First-principles data

monoclinic ZrO₂, defect pair of a Ta dopant on a Zr site and a La dopant on a Zr site, charge -1, spin 1/2, about C1 symmetry, nucleus: Ta with 7 O at 1.99 to 2.25 Å, part of the defect and with the most spin / PBEsol on HSE06 geometries (remark: transition-metal guests' couplings missed their lab check; much of the isotropic part may be the PAW potential's error; the PAW potential made test molecules' isotropic parts too large; the orbital term is left out, and may be large; the isotropic part lacks core polarization) / A_iso(¹⁸¹Ta) -226 MHz
HfO2 in Pca21, Al on Hf's site next to Ta on Hf's site, charge -1, spin 1/2, about C1 symmetry, nucleus: Ta with 7 O at 1.97 to 2.33 Å, part of the defect and with the most spin / HSE06 (remark: transition-metal guests' couplings missed their lab check; much of the isotropic part may be the PAW potential's error; the PAW potential made test molecules' isotropic parts too large; the electron may be partly the host's own; the orbital term is left out, and may be large; the isotropic part lacks core polarization; in a test radical the isotropic part was over 25% off the all-electron value) / A_iso(¹⁸¹Ta) -490 MHz